Simulation summary

- Fe3Co2 (P4/mmm, #123): DFT-r2SCAN wavelength of the reflectance dip 490 nm, minimum reflectance of the dip 51 %
- VMnRuAl (F-43m, #216): DFT-r2SCAN wavelength of the reflectance dip 480 nm, minimum reflectance of the dip 49 %
- Mg3Ag5 (Cmmm, #65): DFT-r2SCAN wavelength of the reflectance dip 560 nm, minimum reflectance of the dip 65 %
- Y2Cu3Ga6 (P-62m, #189): DFT-r2SCAN wavelength of the reflectance dip 490 nm, minimum reflectance of the dip 50 %
- La2PtAu3 (Pmm2): DFT-r2SCAN wavelength of the reflectance dip 550 nm, minimum reflectance of the dip 35 %
- FrIrO3 (P63/mmc, #194): DFT-r2SCAN wavelength of the reflectance dip 390 nm, minimum reflectance of the dip 5 %
- Ca2Rh3GaSi4 (P-4m2): DFT-r2SCAN wavelength of the reflectance dip 460 nm, minimum reflectance of the dip 40 %
- La3Pt4Ga2 (C2/m, #12): DFT-r2SCAN wavelength of the reflectance dip 510 nm, minimum reflectance of the dip 41 %
- SrPt2CuSi2 (P-3m1, #164): DFT-r2SCAN wavelength of the reflectance dip 420 nm, minimum reflectance of the dip 33 %
- MgGa3Al2 (Cmmm): DFT-r2SCAN wavelength of the reflectance dip 740 nm, minimum reflectance of the dip 82 %
- TiRhPtSn (I-4m2, #119): DFT-r2SCAN wavelength of the reflectance dip 670 nm, minimum reflectance of the dip 49 %
- FeRuS2 (P-4m2, #115): r2SCAN+rVV10 wavelength of the reflectance dip 440 nm, minimum reflectance of the dip 41 %